With DFT-r2SCAN, we obtain for W₂Fe₄ZnSn in R-3m, No. 166 (magnetic ordering: ferromagnetic) (remark: doubtful: it includes the strain energy of another functional's geometry) a ΔH_f of 0.32 eV per atom.

With DFT-r2SCAN, we obtain for GaInAl₂O₆ in P-3m1, No. 164 (remark: doubtful: it includes the strain energy of another functional's geometry) a ΔH_f of -2.56 eV per atom.

Calculations on ScGeSbTe4 in R3m with DFT (LDA) (remark: doubtful: it includes the strain energy of another functional's geometry) yield a ΔH_f of -0.49 eV per atom.

Calculations on MoSTe in Pm with rev-vdW-DF2 yield a ΔH_f of -0.60 eV per atom.

With rSCAN, we obtain for Ag₂CuClBr₂ in P3m1, No. 156 (remark: doubtful: it includes the strain energy of another functional's geometry) a ΔH_f of -0.47 eV per atom.

With PET-OMat-S (machine-learned potential), we obtain for Ta₂NbC₃ in P-3m1, No. 164 a ΔH_f of -0.60 eV per atom.

Calculations on Hf₂TiCN₂ in I4/mmm, No. 139 with DFT-r2SCAN (remark: doubtful: it includes the strain energy of another functional's geometry) yield a ΔH_f of -1.74 eV per atom.

With PBE+U, we obtain for Na4CoAl2O6 in Pnnm a ΔH_f of -2.04 eV per atom.

Calculations on NbMoCo₆ in P4/mmm, No. 123 with RPBE (remark: doubtful: it includes the strain energy of another functional's geometry) yield a ΔH_f of -0.07 eV per atom.

Calculations on Li2NbBiO6 in R3 (R3 order with 54% unlike pairs) with DFT-PBE (remark: doubtful: it includes the strain energy of another functional's geometry) yield a ΔH_f of -1.79 eV per atom.

Calculations on Ga₆Al₂PAs₇ in P3m1, No. 156 with DFT-PBEsol yield a ΔH_f of -0.34 eV per atom.

With MACE-MPA-0 (machine-learned potential), we obtain for a two-dimensional structure of ZnSn₂O₃ a ΔH_f of -1.31 eV per atom.

With DFT-PBE, we obtain for AgGa₄ in Ccce, No. 68 a ΔH_f of 0.02 eV per atom.

Calculations on SnBi₂P₂I₂ in R3m, No. 160 with PBE+D3(BJ) yield a ΔH_f of -0.09 eV per atom.

With DFT (LDA), we obtain for NiCuAl₂ in P4/mmm, No. 123 a ΔH_f of -0.47 eV per atom.

Calculations on SnSi₃C₂Ge₂ in P3m1, No. 156 with DFT-PBE yield a ΔH_f of 0.38 eV per atom.

Calculations on In₄Te₂SeS in P3m1, No. 156 (P3m1 chemical order, 12% hetero-pairs) with PET-OMAD-S+D3(BJ) (machine-learned potential) yield a ΔH_f of -0.33 eV per atom.

With DFT-PBEsol, we obtain for Ba₃HfZr₂O₉ in P4/mmm, No. 123 a ΔH_f of -3.46 eV per atom.

Calculations on LuYOsZn in F-43m, No. 216 with PET-MAD-S 1.6 (machine-learned potential) yield a ΔH_f of -0.39 eV per atom.

With DFT-r2SCAN, we obtain for MnFe₃ in P-6m2, No. 187 a ΔH_f of 0.61 eV per atom.

Calculations on Ca₃Li₃SbPAs in P-6, No. 174 with DFT (LDA) (remark: doubtful: it includes the strain energy of another functional's geometry) yield a ΔH_f of -1.11 eV per atom.

Calculations on Rb₄CuBiBr₃ in P-6m2, No. 187 with DFT-PBEsol (remark: doubtful: it includes the strain energy of another functional's geometry) yield a ΔH_f of -1.00 eV per atom.

With PBE+D3(BJ), we obtain for TaVS2Se2 in P3m1 a ΔH_f of -0.91 eV per atom.

Calculations on LaAl₆ in P4/nbm, No. 125 with DFT-PBE (remark: doubtful: it includes the strain energy of another functional's geometry) yield a ΔH_f of -0.21 eV per atom.

Calculations on InSn₄ in Ccce, No. 68 with vdW-DF-C09 yield a ΔH_f of 0.03 eV per atom.

Calculations on Ni₃Cd₃Te₄ in Pm, No. 6 with DFT-PBEsol yield a ΔH_f of -0.13 eV per atom.

Calculations on B2 PtTi in Pm-3m, No. 221 with DFT-PBEsol yield a ΔH_f of -0.78 eV per atom.

With PBE+D3(BJ), we obtain for AlVAs₂I₂ in Amm2, No. 38 a ΔH_f of -0.21 eV per atom.

Calculations on HfTi₂VO₈ in P2, No. 3 with DFT-PBEsol yield a ΔH_f of -3.01 eV per atom.

Calculations on LaBi₂Pb in P4/mmm, No. 123 with BLYP yield a ΔH_f of -0.44 eV per atom.

Calculations on GdRuAu₂Cu₈ in P6₃/mmc, No. 194 with PBE+U yield a ΔH_f of -0.05 eV per atom.

Calculations on MgZnO₂ in R3m, No. 160 with PBE+D3(BJ) yield a ΔH_f of -2.02 eV per atom.